DFT results

crystal; symmetry; method; result
CoZn₄; I4/m; r2SCAN+rVV10; "equilibrium crystal shape (ECS) elongation 1; flatness of the crystal's equilibrium form 1.002; weighted surface energy of the Wulff shape 1.43 J m-2; ΔE_f (5 nm particle) 0.119 eV/atom; Wulff shape sphericity Ψ 0.92"
Zr₂Nb₂C₃; C2/m; r2SCAN meta-GGA; "equilibrium crystal shape (ECS) elongation 1.02; flatness of the crystal's equilibrium form 1.052; Wulff area fraction of the main facet family 58 %; weighted surface energy of the Wulff shape 2.14 J m-2; ΔE_f (5 nm particle) -0.576 eV/atom; Wulff shape sphericity Ψ 0.85"
FeCo₄Al; C2/m; r2SCAN meta-GGA; "equilibrium crystal shape (ECS) elongation 1.02; flatness of the crystal's equilibrium form 1.01; weighted surface energy of the Wulff shape 2.409 J m-2; ΔE_f (5 nm particle) 0.015 eV/atom; Wulff shape sphericity Ψ 0.94"
CaV₂O₄; I4₁/a; r2SCAN meta-GGA; "equilibrium crystal shape (ECS) elongation 1.11; flatness of the crystal's equilibrium form 1; weighted surface energy of the Wulff shape 1.17 J m-2; ΔE_f (5 nm particle) -2.695 eV/atom; Wulff shape sphericity Ψ 0.95; {001} Wulff area fraction 0.0 %"
Hg2CdTe3; Cc; r2SCAN+rVV10; "equilibrium crystal shape (ECS) elongation 1; flatness of the crystal's equilibrium form 1.028; Wulff area fraction of the main facet family 33 %; weighted surface energy of the Wulff shape 0.30 J m-2; ΔE_f (5 nm particle) -0.191 eV/atom; Wulff shape sphericity Ψ 0.90"
Ca₃Ga₂O₆; I4/mmm; r2SCAN meta-GGA; "equilibrium crystal shape (ECS) elongation 1.21; flatness of the crystal's equilibrium form 1; Wulff area fraction of the main facet family 62 %; weighted surface energy of the Wulff shape 0.94 J m-2; ΔE_f (5 nm particle) -2.582 eV/atom; Wulff shape sphericity Ψ 0.89"
ScZr₃N₄; Pm-3m; r2SCAN meta-GGA; "equilibrium crystal shape (ECS) elongation 1; flatness of the crystal's equilibrium form 1; Wulff area fraction of the main facet family 100 %; weighted surface energy of the Wulff shape 1.542 J m-2; ΔE_f (5 nm particle) -1.854 eV/atom; Wulff shape sphericity Ψ 0.81"
ScBr; R-3m; r2SCAN+rVV10; "equilibrium crystal shape (ECS) elongation 1; flatness of the crystal's equilibrium form 3.62; Wulff area fraction of the main facet family 66 %; weighted surface energy of the Wulff shape 0.26 J m-2; ΔE_f (5 nm particle) -1.254 eV/atom; Wulff shape sphericity Ψ 0.67"
half-Heusler MgNiSb; F-43m; r2SCAN+rVV10; "equilibrium crystal shape (ECS) elongation 1; flatness of the crystal's equilibrium form 1; Wulff area fraction of the main facet family 44 %; weighted surface energy of the Wulff shape 1.306 J m-2; ΔE_f (5 nm particle) -0.249 eV/atom; Wulff shape sphericity Ψ 0.96"
Ba₃MgO; Pm-3m; r2SCAN meta-GGA; "equilibrium crystal shape (ECS) elongation 1; flatness of the crystal's equilibrium form 1; Wulff area fraction of the main facet family 55 %; weighted surface energy of the Wulff shape 0.396 J m-2; ΔE_f (5 nm particle) -1.017 eV/atom; Wulff shape sphericity Ψ 0.98"
iridarsenite (IrAs₂); P2₁/c; r2SCAN meta-GGA; "equilibrium crystal shape (ECS) elongation 1.06; flatness of the crystal's equilibrium form 1.17; Wulff area fraction of the main facet family 25 %; weighted surface energy of the Wulff shape 1.459 J m-2; ΔE_f (5 nm particle) -0.344 eV/atom; Wulff shape sphericity Ψ 0.91"
Mg₂Cu₃Si; P6₃/mmc; r2SCAN meta-GGA; "equilibrium crystal shape (ECS) elongation 1; flatness of the crystal's equilibrium form 1.02; Wulff area fraction of the main facet family 42 %; weighted surface energy of the Wulff shape 1.35 J m-2; ΔE_f (5 nm particle) -0.094 eV/atom; Wulff shape sphericity Ψ 0.96"
Sr₂Cu₂CoO₂S₂; I4/mmm; r2SCAN meta-GGA; "equilibrium crystal shape (ECS) elongation 1; flatness of the crystal's equilibrium form 1.21; Wulff area fraction of the main facet family 36 %; weighted surface energy of the Wulff shape 0.78 J m-2; ΔE_f (5 nm particle) -1.467 eV/atom; Wulff shape sphericity Ψ 0.95"
Zr₄Ni₂N; Fd-3m; r2SCAN meta-GGA; "equilibrium crystal shape (ECS) elongation 1; flatness of the crystal's equilibrium form 1; weighted surface energy of the Wulff shape 2.11 J m-2; ΔE_f (5 nm particle) -0.584 eV/atom; Wulff shape sphericity Ψ 0.99"
Ba₉Zn₄N; I4/m; r2SCAN+rVV10; "equilibrium crystal shape (ECS) elongation 1.02; flatness of the crystal's equilibrium form 1; Wulff area fraction of the main facet family 20 %; weighted surface energy of the Wulff shape 0.51 J m-2; ΔE_f (5 nm particle) -0.063 eV/atom; Wulff shape sphericity Ψ 0.97"
CaLaAuSi₃; Fmmm; r2SCAN meta-GGA; "equilibrium crystal shape (ECS) elongation 1.02; flatness of the crystal's equilibrium form 1.02; weighted surface energy of the Wulff shape 0.98 J m-2; ΔE_f (5 nm particle) -0.626 eV/atom; Wulff shape sphericity Ψ 0.92"